Computed values

Q: What does PET-OMat-S (machine-learned potential) give for zincblende NiN?
A: The longitudinal acoustic velocity (polycrystalline average) is 6.219 km/s, the v_t (polycrystal) is 1.745 km/s and the θ_D from elastic constants is 274.6 K.

Task: estimate the DFT-PBE result for MnCoPd3Pt3 in Pmm2.
Answer: volume per atom 14.8 Å³/atom

Q: What does DFT (LDA) give for hexagonal diamond (C)?
A: The softest optical mode frequency at q = 0 (negative if unstable) is 525.5 1/cm.

Task: estimate the DFT-PBE result for hexagonal Na3P.
Answer: elastic modulus C33 60.39 GPa, elastic modulus C44 10.71 GPa, Poisson's ratio from the Hill-averaged bulk and shear moduli 0.257, longitudinal acoustic velocity (polycrystalline average) 5.035 km/s, v_t (polycrystal) 2.881 km/s and θ_D from elastic constants 332.4 K

Task: estimate the HSE06@PBE result for Sn5MgO6 in P4mm.
Answer: computed E_g^dir 2.010 eV

Q: What does DFT (r2SCAN) give for CeB3C3 in R3m (-3% biaxial strain in the (0001) plane) (remark: doubtful: the cells may be in different spin or electronic states, so their differences needn't come from the stated change)?
A: The D(E) averaged from about 0.2 eV below to about 0.2 eV above E_F is 0.413 states/eV per atom.

Q: What does DFT-PBEsol give for Rb2CaHfSe4 in C2/m (+2.4% uniaxial strain along [100])?
A: The lattice parameter along the a axis is 16.16 Å, the unit cell dimension b is 4.015 Å, the lattice parameter c is 7.190 Å, the mass density is 5.107 g/cm^3, the average nearest-neighbour interatomic distance is 2.881 Å and the distance from rubidium to the closest atom in its first coordination shell is 3.358 Å.

Q: What does DFT-PBEsol give for B3P2As in Cmc2_1 (remark: doubtful)?
A: The static dielectric constant κ is 9.6.

Task: estimate the GW (G₀W₀@PBEsol) result for ZnO.
Answer: computed band gap 2.11 eV
As measured, ZnO (P63mc) has a band gap of 3.34 eV.

Q: What does DFT (LDA) give for ordered W0.5Mo0.5SSe in P-6m2 (at 8 GPa)?
A: The softest optical mode frequency at q = 0 (negative if unstable) is 52.64 1/cm.

Q: What does DFT-PBE give for rock-salt CaS in Fm-3m (+2% uniaxial strain along [001], other dimensions held)?
A: The static dielectric constant κ is 12.8.
Measurements on unstrained CaS (Fm-3m) find a static permittivity of 9.3.

Q: What does vdW-DF-C09 give for NbWC in P3m1 (+0.5% uniaxial strain along [11-20])?
A: The D(E) averaged from about 0.2 eV below to about 0.2 eV above E_F is 0.364 states/eV per atom, the average electron speed at the Fermi level is 6.280 10⁵ m/s, the total energy per atom referenced to zero strain is 0.438 meV per atom and the σ (uniaxial, tension positive) is 2.169 GPa.

Q: What does AM05 give for Y3Sc2InN6 in Cm?
A: The average electron effective mass is 0.24 m_e.

Task: estimate the DFT (LDA) result for ordered Ta0.5Nb0.5N in P-6m2 (remark: doubtful: it includes the strain energy of another functional's geometry).
Answer: ΔH_f -1.61 eV per atom

Q: What does MACE-MPA-0 (machine-learned potential) give for Nb2W3C2N3 in P-6m2 (-2% biaxial strain in the (0001) plane)?
A: The total energy per atom referenced to zero strain is 19.13 meV per atom and the average in-plane stress (σ_xx + σ_yy)/2 (tensile > 0) is -16.13 GPa.

Q: What does DFT (LDA) give for TiTaTe4 in P-3m1 (-1.5% uniaxial strain along [11-20])?
A: The D(E) averaged from about 0.2 eV below to about 0.2 eV above E_F is 0.590 states/eV per atom, the total energy per atom referenced to zero strain is 1.809 meV per atom and the σ (uniaxial, tension positive) is -1.556 GPa.

Q: What does PW91 give for RhNiAl2 in P4/mmm (remark: doubtful: it includes the strain energy of another functional's geometry)?
A: The ΔH_f is -0.83 eV per atom.

Task: estimate the DFT (r2SCAN) result for 2H-Au (+0.8% biaxial strain in the (11-20) plane) (remark: doubtful).
Answer: D(E) averaged from about 0.2 eV below to about 0.2 eV above E_F 0.287 states/eV per atom

Task: estimate the DFT-PBE result for NbRu3O8 in Cmmm (+2% biaxial strain in the (100) plane) (remark: doubtful).
Answer: total energy per atom referenced to zero strain 12.78 meV per atom

Task: estimate the DFT (r2SCAN) result for ordered HgS0.5Se0.5 in Cm (on the lattice of Cd2SSe).
Answer: average nearest-neighbour interatomic distance 2.576 Å and ⟨d⟩ from the Hg site to its 4 NNs 2.604 Å

Task: estimate the PET-OMat-S (machine-learned potential) result for PtPdGeSi in Pmn2_1.
Answer: volume per atom 16.0 Å³/atom

Q: What does GW (G₀W₀@PBE) give for InP (-0.5% biaxial strain in the (001) plane)?
A: The computed E_g^dir is 1.039 eV.
Experiment gives unstrained InP (cubic (-43m), F-43m) a band gap of 1.35 eV.

Task: estimate the RPBE+D3 result for a 2D sheet of Sb3GaSe4Te2 (+6% biaxial strain in its plane) (remark: doubtful).
Answer: electron affinity (EA) 4.31 eV

Task: estimate the B3LYP result for HgSnNAs in P3m1.
Answer: computed band gap 0.00 eV

Task: estimate the DFT (LDA) result for fluorite IrO2 in Fm-3m.
Answer: D(E) averaged from about 0.2 eV below to about 0.2 eV above E_F 0.477 states/eV per atom and average electron speed at the Fermi level 4.559 10⁵ m/s

Q: What does PET-OMat-S (machine-learned potential) give for Ti5MoAl10 in P4mm?
A: The K_0 is 112 GPa.

Task: estimate the SCAN result for HfNbV2O8 in P2/m (remark: doubtful: it includes the strain energy of another functional's geometry).
Answer: ΔH_f -3.03 eV per atom

Task: estimate the PW91 result for TaNb2C3 in Immm (+2% biaxial strain in the (001) plane, other dimensions held).
Answer: D(E) averaged from about 0.2 eV below to about 0.2 eV above E_F 0.361 states/eV per atom, total energy per atom referenced to zero strain 20.09 meV per atom and average in-plane stress (σ_xx + σ_yy)/2 (tensile > 0) 13.55 GPa

Task: estimate the DFT-PBEsol result for CaMg2Bi2 in P-3m1 (-1% uniaxial strain along [1-100]).
Answer: average lateral strain 0.275 %

Task: estimate the PET-OMat-S (machine-learned potential) result for In2AlAs3 in P3m1.
Answer: G_VRH 28.88 GPa, E_Hill 73.39 GPa, elastic modulus C11 96.37 GPa, elastic modulus C12 34.21 GPa, elastic modulus C13 28.43 GPa and elastic modulus C33 105.2 GPa

Task: estimate the DFT (r2SCAN) result for Sn4PbGeSe6 in C2/m.
Answer: mass density 6.328 g/cm^3, average nearest-neighbour interatomic distance 2.895 Å, lattice parameter along the a axis 21.85 Å, unit cell dimension b 4.227 Å, lattice parameter c 7.409 Å and β (conventional cell) 109.5 deg

Q: What does DFT-PBE give for a 2D sheet of TiSnS4 (+1% biaxial strain in its plane)?
A: The electron affinity (EA) is 6.33 eV.